Formula	Symmetry	System	Theory	Remark	Result
4H-SiC	P63mc	Cl on C's site next to N on C's site, in its lowest form at each charge	HSE06 hybrid DFT	not checked against measurements	lowest principal value of the elastic dipole (positive if it expands the crystal) (charge 0) 9.2 eV; middle principal value of the elastic dipole (positive if it expands the crystal) (charge 0) 15.9 eV; highest principal value of the elastic dipole (positive if it expands the crystal) (charge 0) 32.9 eV
Nb4N3	I4/mmm	vacancy-mediated migration of Au, substitutional on the Nb site, paired with a Nb vacancy, chemical potentials limited by the elemental phases or spontaneous vacancy formation, competing compounds neglected	optB86b-vdW on r2SCAN geometries	the same calculation in r2SCAN missed its lab check; diffusion in real samples may be far faster	activation energy of diffusion with equilibrium vacancies (Nb-rich) 5.10 eV; activation energy of diffusion with equilibrium vacancies (N-rich) 3.09 eV
the reaction H2* → 2 H* on Rh(211) precovered with 2.2 hfac per nm²	-	1.78 nm² cell, hfac: hexafluoroacetylacetonate	r2SCAN+rVV10//rev-vdW-DF2	the same calculation in rev-vdW-DF2 missed its lab check on clean surfaces' barriers; the search may have missed a lower arrangement of the layer; the slab's lower magnetic state isn't used; the clean surface's cell may differ in width	energy of the transition state less that on the clean surface, both relative to the gas 0.27 eV
pristine Pt(111)	-	ordered monolayer of the phosphonic acid C6H7O3P (R-PO(OH)2 → RPO3H* + ½ H2, R = phenyl), Γ = 4.28 molecules nm⁻², 2/cell	BEEF-vdW on rev-vdW-DF2 geometries	not checked against measurements	reaction energy per molecule (from the uncoated surface and the gas, negative if favourable) -0.52 eV; work function of the uncoated surface 5.92 eV
aqueous reaction Si(NH2)2F-NHSiH3 + H2PO4⁻ (Si–N scission, SiN_x cluster model)	-	with 3 extra explicit water molecules and 1 M etchant, via an associative route	PBE0-D3(BJ)/SMD//B3LYP-D4	this method missed its lab check; no saddle was found, so a constrained structure stands in for it	Gibbs energy of the third transition state relative to the separated reactants (Si-N breaks, 25 °C) 15.8 kJ/mol
bare (0001)-oriented slab of hexagonal La2O3	-	C atom (in C3H9Si; bonded to 3 H and Si; one of 3 alike) of reacted SiHMe3 (split into C3H9Si (on O) and H (on La)), surface coverage 0.83 nm⁻²	r2SCAN+rVV10	other products may be lower	shortest bond length C-H 1.09 Å; longest bond length C-H 1.10 Å; bond length C-Si 1.87 Å; height above the adsorbate-free surface's top heavy atom 2.8 Å
Pd2Si	P-62m	unsupported (10-10) film with a thickness of 1.68 nm, made, atomic layers: 21, termination: Pd on Si (both faces), unrelaxed first interlayer spacing: 0.34 Å, temperature: 300 K, current direction: [0001]	PBEsol + non-self-consistent spin-orbit coupling on rescaled r2SCAN geometries	not checked against measurements	ballistic conductance per width (Fermi level shifted by -0.2 eV) 8.58 G₀/nm; ballistic conductance per width (Fermi level shifted by -0.1 eV) 7.11 G₀/nm; ballistic conductance per width (Fermi level shifted by +0.1 eV) 7.22 G₀/nm; ballistic conductance per width (Fermi level shifted by +0.2 eV) 7.43 G₀/nm
NiSi	Pnma	H_i center, MnP-type, supercell with 96 lattice sites	r2SCAN meta-GGA	not checked against measurements	site preference energy (by which it's more stable than H off-centre on a vacant Ni site, in the Si-rich limit) 0.86 eV; site preference energy (by which it's more stable than H off-centre on a vacant Si site, in the Si-rich limit) 0.28 eV
heavily Pb-doped In2O3 (Ia-3) with 1.56% substitution on the In sublattice (4.8×10²⁰ cm⁻³)	-	periodically repeated neutral dopants, site with 6 O neighbors and point symmetry 2, r2SCAN lattice constants of the pristine host, no SOC	r2SCAN meta-GGA	not checked against measurements; another form is close in energy, and other methods may prefer it; one dopant per cell can't show mixed charge states	number of free electrons per dopant 1
substrate-free ZrO2 film with a thickness of 6 cation layers, cut parallel to the (001) plane of the polar Pca21 crystal	-	polar axis: c, cell area: 27 Å², HF uptake: 1 per face per cell, face labels: as-cut polarization	one-shot HSE06 on r2SCAN+rVV10 orbitals and geometries	not checked against measurements; the film left that phase as it relaxed, and what it became depends on the search; rough, as the bare film leaves this phase	energy change from the bare film (per HF taken up, negative if favorable) -2.161 eV
ZnInGaO4	R3m	Sb_Zn center, ordered model, q = +1	HSE06 (partly with r2SCAN force constants) + T-matrix	not checked against measurements; the defect's scattering is probably a little low; a charged defect's resonance can depend on the cell's size; the real, disordered material conducts heat much less well	lowest resonant phonon-scattering frequency (sharp or broad, from the scattering phase shifts) 1.5 THz
HfZrO4	Pc	Sr_Hf–W_Hf center, polar orthorhombic phase, Hf and Zr in alternate (001) planes, charge +1, spin 1/2, about C1 symmetry, nucleus: Hf with 7 O at 2.03 to 2.27 Å, 2.08 Å from the atom with the most spin	HSE06 hybrid DFT	this charge is never the stable one; the isotropic part lacks core polarization	principal ¹⁷⁷Hf hyperfine value (smallest in size) -24.2 MHz; principal ¹⁷⁷Hf hyperfine value (middle in size) -25.7 MHz; principal ¹⁷⁷Hf hyperfine value (largest in size) -27.4 MHz
cubic Y2O3	Ia-3	interstitial H next to interstitial H, charge +1, spin 1/2, about C1 symmetry, nucleus: O with 4 Y at 2.21 to 2.33 Å, 2.55 Å from the atom with the most spin	HSE06 hybrid DFT	this charge is never the stable one	principal ¹⁷O hyperfine value (smallest in size) -2.99 MHz; principal ¹⁷O hyperfine value (middle in size) -3.07 MHz; principal ¹⁷O hyperfine value (largest in size) -29.0 MHz; core-polarization part of the isotropic ¹⁷O hyperfine coupling 7.19 MHz
2H-MoS2	-	C_S–Re_Mo center, 2H phase, experimental lattice parameters, 0 charge state, Cs symmetry	DFT (PBEsol)	-	bond length C-Re (at the defect) 2.013 Å
gaseous WCl5(SMe)	-	name: pentachloro(methanethiolato)tungsten	binary-encounter-Bethe (BEB) theory on G0W0 levels//ωB97X-D3(BJ)	not checked against measurements	peak total electron-impact ionization cross section 29.6 Å²; electron energy at the peak of the ionization cross section 67 eV
bare (0001) surface of α-Al2O3	-	band of the rock of CH3 bonded to N (mixed with the antisymmetric deformation of CH3 bonded to N; the highest in wavenumber of 4 such; one mode per cell) at the reacting site after the step SiMe2(NMe2)2 → SiMe2(NMe2)* + NMe2*, 1.4 nm² per periodic cell	r2SCAN+rVV10	not checked against measurements; other bonds also changed, which the equation doesn't show; the product may have lower forms	infrared intensity (per cell, field normal to the surface) 23 km/mol
oxygen vacancy with incorporated sulfur near the interface between amorphous HfO2 and the amorphous In2O3 beneath it	-	within non-crystalline HfO2, 5.4 Å from interface no. 1	r2SCAN meta-GGA	one site in one model; a metastable level in HSE06; the same calculation in HSE06 missed its lab check	transition level above valence band of amorphous In2O3 (+1/0) 0.44 eV
a shorted capacitor of polar (Pca21) HfO2 (111) between Ru(0001) electrodes	-	6 cation planes thick, hcp Ru strained to fit the film, abrupt single-domain model, polarization counted from cubic fluorite, with 1/2 O removed for each outermost cation at its top interface	PBEsol on r2SCAN+rVV10 geometries	not checked against measurements; such voltages were far off in lab checks, mostly with the wrong sign	built-in voltage (top electron barrier minus bottom, at zero displacement field) -0.24 V
WS2	-	primary knock-on tungsten atom, 2H polytype, 6 S bonds, 150-atom cell, 0 K, lattice relaxed with r2SCAN+rVV10, recoil direction [-1 0.73 0.27 -0.02], 55° from a bond, straight path passing 0.8 Å from the W atom 3.1 Å ahead	r2SCAN molecular dynamics	not checked against measurements	threshold displacement energy (for any lasting damage) 49.1 eV
the gas-phase dissociation SeH(NHtBu)⁻ (in loosely held pieces) → Se(NHtBu) + H⁻	-	-	ωB97M-V//ωB97X-D3(BJ)	not checked against measurements	dissociation energy at 0 K 2.34 eV
outward diffusion of P at the W(110) surface	-	1.8 P atoms/nm², from its most stable site 2.15 to 4.3 Å deep to that on the surface	r2SCAN+rVV10 on rescaled rev-vdW-DF2 geometries	not checked against measurements; the saddle leads to a state with a displaced host atom; not the effective barrier, as the route passes a lower minimum that would trap the atom	energy of the saddle point relative to the starting site (without zero-point energy) 0.16 eV
α-cristobalite SiO2(101) with 4.9 single silanols per nm²	-	band of the antisymmetric N-C stretch of CH3 bonded to N (mixed with the rock of CH3 bonded to N; 3 modes per cell) at the reacting site after the step O-H* + Mo(NMe2)4 → O-Mo(NMe2)3* + HNMe2, 1.6 nm² cell	DFT (PBEsol)	the product may have lower forms	mean length of the stretching bonds 1.456 Å
ZnO	-	S_O–S_O center, charge +1, spin 1/2, about Cs symmetry, nucleus: Zn with 2 O at 1.89 Å and 2 S at 2.27 Å, 2.27 Å from the atom with the most spin	HSE06 hybrid DFT	this charge is never the stable one; the isotropic part lacks core polarization	principal ⁶⁷Zn hyperfine value (smallest in size) -15.4 MHz; principal ⁶⁷Zn hyperfine value (middle in size) -22.6 MHz; principal ⁶⁷Zn hyperfine value (largest in size) -29.6 MHz
amorphous HfO2 on monolayer WS2	-	Hf atom (bonded to 5 O at 1.93 to 2.12 Å; 2.5 Å from the defect's centre; 2.0 Å into the amorphous HfO2 from the interface) at an O vacancy (charge +2; 2.1 Å into the amorphous HfO2 from the interface) in a stack	r2SCAN ΔSCF on HSE06+D3(BJ) geometries	atoms' shifts narrowly missed their lab check; one small model of the interface; includes a wider rearrangement of the stack; the frozen core made Hf's shifts 21% too large in test molecules	core-level Hf 4f binding-energy shift (relative to the mean line inside the amorphous HfO2 without the defect) 0.23 eV
Hf0.5Zr0.5O2 (orthorhombic, (100) orientation) on SiO2 (amorphous)	-	O atom (bonded to 2 Si at 1.69 to 1.70 Å, 1 Hf at 2.52 Å and 1 Zr at 2.79 Å; 2.8 Å from the defect's centre; 0.4 Å into the amorphous SiO2 from the interface) at an O vacancy with added Cl (charge +1; 0.1 Å into the amorphous SiO2 from the interface) in a stack	PBEsol ΔSCF on HSE06 geometries	atoms' shifts narrowly missed their lab check; one small model of the interface; the alloy is an ordered stand-in	core-level O 1s binding-energy shift (relative to the same atom without the defect) -0.17 eV; initial-state part of the O 1s shift (relative to the same atom without the defect) -0.13 eV; final-state (screening) part of the O 1s shift (relative to the same atom without the defect) -0.04 eV
Pd located at the Σ7 (0001) twist grain boundary of hcp Ru	-	1 solute atom per 1.33 nm²	r2SCAN meta-GGA	not checked against measurements	free-surface segregation energy from a substitutional site in bulk Ru (negative if bound) (solute at its most stable site on either fracture surface) -0.85 eV
Ta2N	P-3m1	random distribution of F on the N sublattice, c = 3.0/100 per lattice site, or 9% relative to N sites only	LDA on PBEsol geometries	many defects may have changed form on relaxing	density of states at the Fermi level 0.43 states/(eV atom)
amorphous In-Zn oxide (In:Zn = 2:1)	-	Zn atom (bonded to 4 O; 3.92 Å from the defect) at interstitial H (charge +1; as a hydroxyl; nearest metals Zn at 2.4 Å, Zn at 2.5 Å, Zn at 2.5 Å, In at 2.8 Å and Zn at 2.9 Å)	LAK on r2SCAN geometries	such values missed their lab check; a learned potential made the glass	quadrupole coupling C_Q of ⁶⁷Zn 13.8 MHz
layered hexagonal GaN alloyed with Li and Si (2.08% and 4.17% of the cation sublattice, respectively), flat layers imposed	-	fully relaxed, single Ga45Si2LiN48 SQS	DFT (PBEsol)	not checked against measurements	lattice constant a 3.298 Å; lattice constant c 4.692 Å
AlAs	F-43m	silicon on the arsenic sublattice at the As-core 90° Shockley partial dislocation, Burgers vector 1/6⟨112⟩, line along ⟨110⟩, glide plane (111), core structure: glide set, with the double-period reconstruction, one defect per 16.1 Å of line	HSE06 on r2SCAN geometries	the same calculation in r2SCAN missed its lab check in Si; includes the potential of a charged line, which depends on the cell	binding energy to the dislocation (positive if they attract, Fermi level 0.77 eV above the valence band) 1.26 eV; binding energy to the dislocation (positive if they attract, Fermi level 1.45 eV above the valence band) 1.26 eV
one adsorbed Mg atom on an Ta(100) substrate	-	-	r2SCAN+rVV10	this method missed its lab check on barriers	hopping diffusion barrier in the easiest direction 0.506 eV
amorphous 2:1:1 indium-gallium-zinc oxide	-	Ga atom (bonded to 4 O; 2.97 Å from the defect) at interstitial H (charge -1; as a hydroxyl; nearest metals Ga at 2.4 Å, In at 2.5 Å, Ga at 2.7 Å, Zn at 2.7 Å and In at 2.7 Å)	LAK on r2SCAN geometries	such values missed their lab check; a learned potential made the glass; metals trap two of the electrons, and in HSE06 such forms are almost never as stable as charge +1; includes a lasting rearrangement of the glass	quadrupole coupling C_Q of ⁷¹Ga -17.7 MHz